At the TASK level, C on Si's site near the interface of SiO2 on 4H-SiC(11-20) (2.0 Å into the amorphous SiO2 from interface 2, at a site bonded to 1 C + 3 O) (remark: one site in one model; includes a wider rearrangement of the stack; not converged with the cell's size; its depth differs with its charge; the same calculation in HSE06 missed its lab check) shows an effective correlation energy U for defect charge q = 0 of 2.60 eV and an effective correlation energy U for defect charge q = -1 of -1.22 eV.